With r2SCAN meta-GGA, we obtain for NbCrN2 (#166) (under 15 GPa pressure) (remark: doubtful: it relaxed to a cell whose proportions differ from the given one's by over 8%) a magnetic moment of 0.58 μB per atom.
With DFT-LDA, we obtain for NiPd (#166) (biaxially strained by -1% in the (0001) plane) a magnetic moment of 0.49 μB per atom.
Calculations on rutile CrO2 (P42/mnm) with DFT-LDA yield a magnetic moment of 0.67 μB per atom. In experiments on CrO2 (P42/mnm), the saturation moment per atom is 0.67 μB (rutile, 0 K).
With DFT-LDA, we obtain for BiNiCuAg (#216) (same cell size and shape as AgCuNiSn) a magnetic moment of 0.00 μB per atom.
With GGA-PBE, we obtain for FeTiAs (#189) a magnetic moment of 0.43 μB per atom.
Calculations on Ba2FeNbO6 (barium iron niobate) (#123) (ferromagnetic (100) sheets with alternating magnetization) with HSE03 yield a magnetic moment of 0.00 μB per atom.
With optB88-vdW, we obtain for O3-NaTiS2 (R-3m) a magnetic moment of 0.18 μB per atom.
With GGA-PBEsol, we obtain for NiCoFe2 (#123) (biaxially strained by +1% in the (001) plane) a magnetic moment of 1.99 μB per atom.
Calculations on Eu2CaO3 (C2/c) with PBE+U yield a magnetic moment of 2.33 μB per atom.
With GGA-PBE, we obtain for bcc cobalt a magnetic moment of 1.72 μB per atom. When it is measured, the saturation moment per atom is 1.41 μB (bcc).
Calculations on CdVF5 (Cmcm) with r2SCAN meta-GGA yield a magnetic moment of 0.29 μB per atom.
Calculations on CuCo2O4 (copper cobaltite) (#160) with revPBE yield a magnetic moment of 0.14 μB per atom.
Calculations on CrCu4NaF12 (#65) with r2SCAN meta-GGA yield a magnetic moment of 0.39 μB per atom.
Calculations on rhombohedral lanthanum ferrite (ferromagnetic (0001) sheets with alternating magnetization) with GGA-PBE yield a magnetic moment of 0.00 μB per atom. As measured, LaFeO3 (orthorhombic perovskite, Pnma) has a saturation moment per atom of 0.0088 μB (single crystal, in a saturating field, weak ferromagnetic moment of canted antiferromagnet, bulk).
Calculations on CsCuVF6 (C2/c) with r2SCAN meta-GGA yield a magnetic moment of 0.00 μB per atom.
Calculations on RbV3NbO9 (Pmn21) with PBE+U yield a magnetic moment of 0.21 μB per atom.
Calculations on VCl3 (vanadium(III) chloride) (#148) (under 4 GPa pressure) with DFT-LDA yield a magnetic moment of 0.50 μB per atom.
Calculations on Mn2Sb2Al2O9 (#55) with PBE+U yield a magnetic moment of 0.53 μB per atom.
Calculations on Mo3ReS7Se (P3m1) (-1% biaxial strain in the (0001) plane) with PBE+D3(BJ) yield a magnetic moment of 0.01 μB per atom.
With GGA-PBEsol, we obtain for NiMnP (#189) (+1.6% biaxial strain parallel to (11-20), zero out-of-plane strain) a magnetic moment of 0.76 μB per atom.
With PBE+U, we obtain for FeCr3Li3O8 (#2) a magnetic moment of 0.20 μB per atom.
Calculations on ZnFe6Si (#10) (-1.6% uniaxial deformation along [100]) with GGA-PBE yield a magnetic moment of 1.65 μB per atom.
Calculations on Fe6Co5Ni (Cmmm) (-1% biaxial strain in the (001) plane) with r2SCAN meta-GGA yield a magnetic moment of 2.32 μB per atom.
With GGA-PBE, we obtain for La2FeAlO6 (P4/mmm) (remark: doubtful) a magnetic moment of 0.16 μB per atom.
Calculations on NiSrPO5 (#5) with PBE+U yield a magnetic moment of 0.12 μB per atom.
With GGA-PBE, we obtain for Zn6Cr6B (#227) a magnetic moment of 0.00 μB per atom.
With r2SCAN+rVV10, we obtain for Zn2Mn3Cr3C2 (#99) a magnetic moment of 1.72 μB per atom.
Calculations on FeMn2Ti2O8 (Cmce) with r2SCAN meta-GGA yield a magnetic moment of 0.31 μB per atom.
Calculations on NiFeB2 (#38) (-2% uniaxial deformation along [010]) with r2SCAN meta-GGA yield a magnetic moment of 0.34 μB per atom.
With SCAN, we obtain for TiCrCN (#8) a magnetic moment of 0.00 μB per atom.
With GGA-PBEsol, we obtain for CrTiHf2N4 (#10) (biaxially strained by +1.5% in the (100) plane) a magnetic moment of 0.00 μB per atom.
Calculations on MnTiCa2O6 (#123) with WC (remark: not the ground state) yield a magnetic moment of 0.30 μB per atom.